Computed values

1. MoO(HCl)(NH2)Cl2* → MoO(NH2)Cl2* + HCl* on the Mo/N-terminated β-Mo2N(001) surface: rev-vdW-DF2 (remark: the saddle is mainly another motion than the bond's breaking) breaking Mo-Cl bond distance at the TS 4.25 Å, TS imaginary mode frequency with a frozen slab (absolute value) 89 cm^-1, net adsorbate charge at the transition state from Bader analysis -1.27 e, ZPE(TS) − ZPE(reactant state) -0.03 eV